First-principles data

crystal, space group, system, theory, theoretical Eg [eV]
SrCu intermetallic, -, "slab cut parallel to the (11-20) plane, approximately 8 Å thick, with Li on the outermost Cu sites", DFT (PBEsol), 0.00
ZrP2O6F2, P-3m1, "sheet, 2 layers", rev-vdW-DF2, 4.25
triclinic AgBSe2, "P-1, No. 2", -, N12-SX, 1.84
thorium monocarbide, -, "slab cut parallel to the (001) plane, thickness t ≈ 8 Å", HSE06 hybrid DFT, 0.00